DFT results

In₆CdAs₄Sb₃ [No. 1], closely spaced impurity pair
functional: PBEsol
remark: doubtful: it includes the strain energy of another functional's geometry
defect–defect interaction energy (negative if attractive): 0.102 eV

Zn₄Cd₄SbSe₅Te₂ [No. 25], long dopant–dopant distance
functional: PET-OMat-S (machine-learned potential)
defect–defect interaction energy (negative if attractive): 0.163 eV

Al7SnSe6S2 [P3m1], close pair
functional: SevenNet-l3i5+D3(BJ) (machine-learned potential)
defect–defect interaction energy (negative if attractive): 0.754 eV

Ge₃Si₁₂P [No. 1], closely spaced impurity pair
functional: PET-MAD-S 1.6 (machine-learned potential)
defect–defect interaction energy (negative if attractive): 0.644 eV

Pd5AuAl9 [P31m], middle pair
functional: MS2
remark: doubtful: it includes the strain energy of another functional's geometry
defect–defect interaction energy (negative if attractive): 0.071 eV

BC₈, two-dimensional crystal, closely spaced impurity pair
functional: PBE
defect–defect interaction energy (negative if attractive): 1.026 eV

Cd9TeSe8 [R3m], far pair
functional: PBEsol
remark: doubtful: it includes the strain energy of another functional's geometry
defect–defect interaction energy (negative if attractive): -0.030 eV

Ge₉Si₁₁P [No. 8], middle pair
functional: PBEsol
remark: doubtful
defect–defect interaction energy (negative if attractive): 0.025 eV